Computed values

According to Stillinger-Weber (force field), ordered Cd0.6Zn0.4Se0.2Te0.8 (R3m) has a G_VRH of 21.81 GPa, a modulus of elasticity (Hill average) of 56.96 GPa, a c11 of 83.83 GPa, a c12 of 35.42 GPa, a c13 of 30.85 GPa and a c33 of 78.85 GPa.

According to DFT-HSE06, Sc3Tl2InTe6 (C2/m) has a G_VRH of 21.81 GPa, a modulus of elasticity (Hill average) of 54.24 GPa, a maximum zone-centre vibrational frequency of the computational cell of 239.5 1/cm, an alloy formation enthalpy from the R-3m parent compounds ScInTe2 and ScTlTe2 of 0.497 meV/atom, a VRH Poisson's ratio of 0.244 and a polycrystalline longitudinal sound velocity of 3.211 km/s.

According to PET-OMat-S (machine-learned potential), Zr6AuP2 (P-62m) has a G_VRH of 45.75 GPa, a modulus of elasticity (Hill average) of 122.5 GPa, a c11 of 191.5 GPa, a c12 of 98.57 GPa, a c13 of 103.1 GPa and a c33 of 150.7 GPa.

At the MACE-MPA-0 (machine-learned potential) level, YRh2GeAs (I4mm) shows a G_VRH of 42.55 GPa, a modulus of elasticity (Hill average) of 114.6 GPa, a c11 of 195.4 GPa, a c12 of 76.46 GPa, a c13 of 97.54 GPa and a c33 of 185.1 GPa.

At the PET-OMat-S (machine-learned potential) level, Hf3Ru3BP2 (P-62m) shows a G_VRH of 99.77 GPa, a modulus of elasticity (Hill average) of 257.6 GPa, a c11 of 338.4 GPa, a c12 of 126.1 GPa, a c13 of 160.3 GPa and a c33 of 281.9 GPa.

At the EAM (force field) level, FeCo3Pt2 (P2/m) shows a G_VRH of 49.57 GPa, a modulus of elasticity (Hill average) of 137.0 GPa, a VRH Poisson's ratio of 0.382, a polycrystalline longitudinal sound velocity of 4.278 km/s, a shear sound speed (polycrystalline) of 1.868 km/s and an elastic Debye temperature θ_D of 273.3 K.

According to DFT-PBEsol, LaSF (P-6m2) has a G_VRH of 43.95 GPa, a modulus of elasticity (Hill average) of 114.4 GPa, a c11 of 191.8 GPa, a c12 of 111.9 GPa and a c13 of 33.78 GPa.

According to SevenNet-l3i5 (machine-learned potential), AgBS2 (I-42d) has a G_VRH of 17.08 GPa, a modulus of elasticity (Hill average) of 48.10 GPa, a c11 of 132.3 GPa, a c12 of 80.98 GPa, a c13 of 69.94 GPa and a c33 of 97.95 GPa.

According to DFT-PBEsol, ordered In0.6Ga0.4P0.6Sb0.4 (R3m) has a G_VRH of 28.27 GPa, a modulus of elasticity (Hill average) of 72.70 GPa, a c11 of 96.27 GPa, a c12 of 34.10 GPa, a c13 of 32.46 GPa and a c33 of 121.0 GPa.

At the MACE-MPA-0 (machine-learned potential) level, Cd2BeSSe2 (P3m1) shows a G_VRH of 16.08 GPa, a modulus of elasticity (Hill average) of 43.67 GPa, a c11 of 74.88 GPa, a c12 of 38.01 GPa, a c13 of 33.11 GPa and a c33 of 108.8 GPa.

At the DFT-PBEsol level, Cs4TlI3Cl2 (P1) shows a G_VRH of 4.89 GPa, a modulus of elasticity (Hill average) of 12.75 GPa, a maximum zone-centre vibrational frequency of the computational cell of 119.8 1/cm, an alloy formation enthalpy from the I4 parent compounds Cs4TlCl5 and Cs4TlI5 of 12.90 meV/atom, a VRH Poisson's ratio of 0.304 and a polycrystalline longitudinal sound velocity of 2.053 km/s.

At the DFT-PBEsol level, AgHg2InTe4 (I-42m) shows a G_VRH of 14.24 GPa, a modulus of elasticity (Hill average) of 38.51 GPa, a c11 of 54.47 GPa, a c12 of 37.70 GPa, a c13 of 37.79 GPa and a c33 of 54.06 GPa.

According to DFT-PBEsol, ordered HgS0.75Se0.125Te0.125 (R3m) has a G_VRH of 14.73 GPa, a modulus of elasticity (Hill average) of 40.60 GPa, a c11 of 80.66 GPa, a c12 of 45.07 GPa, a c13 of 40.10 GPa and a c33 of 88.08 GPa.

According to MACE-MPA-0 (machine-learned potential), Y2InSbO7 (Ama2) has a G_VRH of 80.07 GPa, a modulus of elasticity (Hill average) of 203.9 GPa, a VRH Poisson's ratio of 0.273, a polycrystalline longitudinal sound velocity of 6.545 km/s, a shear sound speed (polycrystalline) of 3.655 km/s and an elastic Debye temperature θ_D of 511.9 K.

According to PET-MAD-S 1.6 (machine-learned potential), ScTaMo4 (F-43m) has a G_VRH of 67.03 GPa, a modulus of elasticity (Hill average) of 176.2 GPa, a c11 of 251.4 GPa, a c12 of 111.7 GPa, a c44 of 65.21 GPa and a VRH Poisson's ratio of 0.314.

At the MACE-MPA-0+D3(BJ) (machine-learned potential) level, BiSbO4 (Cmc21) shows a G_VRH of 72.40 GPa, a modulus of elasticity (Hill average) of 179.9 GPa, a VRH Poisson's ratio of 0.243, a polycrystalline longitudinal sound velocity of 5.116 km/s, a shear sound speed (polycrystalline) of 2.982 km/s and an elastic Debye temperature θ_D of 414.5 K.

According to PET-OMAD-S (machine-learned potential), TiZnIn2 (P4/mmm) has a G_VRH of 42.18 GPa, a modulus of elasticity (Hill average) of 109.3 GPa, a c11 of 136.9 GPa, a c12 of 65.83 GPa, a c13 of 64.89 GPa and a c33 of 140.0 GPa.

At the optB88-vdW level, AlGa3Sb3P (R3m) shows a G_VRH of 31.40 GPa, a modulus of elasticity (Hill average) of 77.84 GPa, a maximum zone-centre vibrational frequency of the computational cell of 355.6 1/cm, an alloy formation enthalpy from the P-43m parent compounds Ga4Sb3P and Al4Sb3P of 1.961 meV/atom, a VRH Poisson's ratio of 0.239 and a hardness (Vickers, empirical estimate) of 4.742 GPa.

According to DFT-PBEsol, W3Cr (Pm-3n) has a G_VRH of 149.3 GPa, a modulus of elasticity (Hill average) of 385.9 GPa, a c11 of 639.2 GPa, a c12 of 145.4 GPa, a c44 of 105.3 GPa and a VRH Poisson's ratio of 0.293.

At the SevenNet-l3i5+D3(BJ) (machine-learned potential) level, ordered Mg0.5Cd0.25Hg0.25Te (P3m1) shows a G_VRH of 9.86 GPa, a modulus of elasticity (Hill average) of 27.18 GPa, a c11 of 49.75 GPa, a c12 of 33.05 GPa, a c13 of 27.65 GPa and a c33 of 60.43 GPa.

According to MACE-MPA-0 (machine-learned potential), Na2TlInBr4 (P2/m) has a G_VRH of 7.34 GPa, a modulus of elasticity (Hill average) of 19.28 GPa, a VRH Poisson's ratio of 0.314, a polycrystalline longitudinal sound velocity of 2.514 km/s, a shear sound speed (polycrystalline) of 1.309 km/s and an elastic Debye temperature θ_D of 135.7 K.

According to PET-OMAD-S (machine-learned potential), ordered Ga0.75Al0.25As0.5Sb0.5 (Cmm2) has a G_VRH of 32.45 GPa, a modulus of elasticity (Hill average) of 81.31 GPa, a VRH Poisson's ratio of 0.253, a hardness (Vickers, empirical estimate) of 4.900 GPa, a polycrystalline longitudinal sound velocity of 4.388 km/s and a shear sound speed (polycrystalline) of 2.523 km/s.

At the DFT-r2SCAN level, Ba2GaSbO6 (Fm-3m) shows a G_VRH of 92.61 GPa, a modulus of elasticity (Hill average) of 233.0 GPa, a c11 of 240.0 GPa, a c12 of 120.9 GPa and a c44 of 124.5 GPa.

At the PET-OMat-S (machine-learned potential) level, SrBaTi2N4 (P4mm) shows a G_VRH of 48.43 GPa, a modulus of elasticity (Hill average) of 126.9 GPa, a c11 of 171.8 GPa, a c12 of 144.2 GPa, a c13 of 68.35 GPa and a c33 of 136.0 GPa.

According to PET-OMat-S+D3(BJ) (machine-learned potential), K2ZnSiTe4 (I-42m) has a G_VRH of 12.74 GPa, a modulus of elasticity (Hill average) of 31.71 GPa, a c11 of 33.33 GPa, a c12 of 13.18 GPa, a c13 of 10.18 GPa and a c33 of 55.38 GPa.

At the PET-OMat-S (machine-learned potential) level, Li2CrOCl5 (Cm) shows a G_VRH of 7.48 GPa, a modulus of elasticity (Hill average) of 19.62 GPa, a VRH Poisson's ratio of 0.311, a polycrystalline longitudinal sound velocity of 3.631 km/s, a shear sound speed (polycrystalline) of 1.903 km/s and an elastic Debye temperature θ_D of 222.4 K.

According to MACE-MPA-0 (machine-learned potential), VNb2C2 (Immm) has a G_VRH of 114.7 GPa, a modulus of elasticity (Hill average) of 299.2 GPa, a VRH Poisson's ratio of 0.304, a polycrystalline longitudinal sound velocity of 7.567 km/s, a shear sound speed (polycrystalline) of 4.013 km/s and an elastic Debye temperature θ_D of 580.6 K.

According to PET-OMat-S (machine-learned potential), Mg2Cd4SeTe5 (P3m1) has a G_VRH of 12.81 GPa, a modulus of elasticity (Hill average) of 34.32 GPa, a c11 of 56.12 GPa, a c12 of 26.89 GPa, a c13 of 23.59 GPa and a c33 of 60.90 GPa.

At the rigid-ion Morse (force field) level, Al4TiO8 (C2/m) shows a G_VRH of 92.58 GPa, a modulus of elasticity (Hill average) of 239.3 GPa, a VRH Poisson's ratio of 0.292, a polycrystalline longitudinal sound velocity of 9.251 km/s, a shear sound speed (polycrystalline) of 5.011 km/s and an elastic Debye temperature θ_D of 777.1 K.

According to PET-MAD-S 1.6 (machine-learned potential), KGaPH (P3m1) has a G_VRH of 28.72 GPa, a modulus of elasticity (Hill average) of 69.73 GPa, a c11 of 109.0 GPa, a c12 of 25.93 GPa, a c13 of 20.48 GPa and a c33 of 46.13 GPa.

At the PET-OMAD-S (machine-learned potential) level, CaCuAs (P63/mmc) shows a G_VRH of 45.14 GPa, a modulus of elasticity (Hill average) of 110.5 GPa, a c11 of 166.5 GPa, a c12 of 47.40 GPa, a c13 of 32.39 GPa and a c33 of 82.44 GPa.

According to DFT-PBEsol, ordered Mg0.75Hg0.25Te (P-43m) has a G_VRH of 12.00 GPa, a modulus of elasticity (Hill average) of 32.54 GPa, a c11 of 47.21 GPa, a c12 of 32.71 GPa and a c44 of 16.82 GPa.